Computed values

We ran DFT (r2SCAN) on Al diffusion along the Σ5 (001) twist grain boundary in fcc Rh (remark: this method missed its lab check) and found that its E_seg relative to the most stable bulk Rh site (negative = bound) is -0.13 eV.